At the AM05 level, Ni3PtGe2Si2 (#6) (biaxial ε∥ = +3.6%, (100) plane) shows a computed electronic band gap of 0.00 eV.